First-principles data

## monoclinic HfO2 [P2_1/c], O_i-Sn_Hf associate, charge -1, spin 1/2, about C1 symmetry, nucleus: O with 3 Hf at 2.04 to 2.10 Å, 4.45 Å from the atom with the most spin
PBEsol on HSE06 geometries results
remark: this charge is never the stable one
isotropic ¹⁷O hyperfine constant A_iso: -4.70 MHz
anisotropic ¹⁷O hyperfine coupling constant b (A∥ = a + 2b): -4.29 MHz
¹⁷O quadrupolar coupling constant CQ: -0.58 MHz
local spin population from Voronoi analysis: 0.026 electrons